Computed values

- gas-phase C6F14 fragmenting into CF3CF2CFCF2CF2CF3 and atomic fluorine, parent molecule: perfluorohexane: PBE0-D3(BJ)//ωB97X-D3(BJ) (remark: not checked against measurements) bond dissociation energy at 0 K 4.61 eV